When an osmium atom occupying a gallium lattice site in gallium mononitride (charge 0, spin 1/2, about Cs symmetry, nucleus: Ga with 4 N at 1.95 to 1.96 Å, 3.21 Å from the atom with the most spin) is calculated with PBEsol on HSE06 geometries, the nuclear quadrupole coupling constant (NQCC) of gallium-69 is 3.77 MHz and the Voronoi atomic spin population ρ is 0.008 electrons.